We ran r2SCAN-L on K2CdGeS4 [C2] (element: Cd) and found that its change of ¹¹³Cd's shielding with volume is 9.86 ppm per % and its maximum span Ω of the ¹¹³Cd magnetic shielding tensor is 129 ppm.